First-principles data

| Formula | Case | Method | Remark | Stable charge across the gap of amorphous InGaZnO4 [e] |
|---|---|---|---|---|
| oxygen vacancy near the a-SiO<sub>2</sub>/a-InGaZnO<sub>4</sub> interface (model 2) | in the amorphous InGaZnO<sub>4</sub>, 3.2 Å away from interface 1 | HISS | one site in one model; shallow levels aren't counted; the defect moves or rebonds away from this site; a lower structure may be missing | 2 |